DFT results

GGA-PBEsol gives intermetallic HfAgGa (P-6m2) a min. optical phonon freq. at Γ (imag. as negative) of 82.99 cm-1.
PET-OMat-S (machine-learned potential) gives CrSbF<sub>6</sub> (R-3) (shear strain of +3% between the [1-100] and [0001] directions) a min. optical phonon freq. at Γ (imag. as negative) of 41.14 cm-1.